Simulation summary

Crystal & Symmetry & Functional & Formation energy per atom [eV/atom] \\
\hline
MnCo5 & #65 & PET-OMat-S (machine-learned potential) & 0.05 \\